Calculated properties

When La on Si's site with added H near the interface of nitrided SiO2 on the polar faces of 4H-SiC (2.9 Å into the 4H-SiC from interface 1, the Si face, (0001), of 4H-SiC against nitrided SiO2) is calculated with TASK (remark: one site in one model; not checked against measurements), the (+1/0) charge transition level above the VBM of 4H-SiC is 0.48 eV and the (0/-1) charge transition level above the VBM of 4H-SiC is 2.11 eV.
We ran hybrid DFT (HSE06) on V_Si near the Al2O3/4H-SiC(0001) interface (0.8 Å into the 4H-SiC from interface 1, the Si face, (0001), of 4H-SiC against Al2O3, at a site bonded to 3 C + 1 O) (remark: one site in one model; a metastable level; the defect moves or rebonds away from this site; includes a wider rearrangement of the stack; a broken-symmetry spin state; this method missed its lab check) and found that its (0/-1) charge transition level above the VBM of 4H-SiC is 1.58 eV, its ε(0/-1) relative to the conduction band minimum of 4H-SiC, measured downward is 1.55 eV, its E(0/-1) − E_V, with E_V of amorphous Al2O3 is 3.18 eV and its conduction band minimum of amorphous Al2O3 minus the (0/-1) charge transition level is 2.26 eV.